Computed values

Task: estimate the r2SCAN result for an AgCu₇Ga₈O₁₆(120) slab in P1 (remark: may be polar).
Answer: surface energy 0.94 J/m2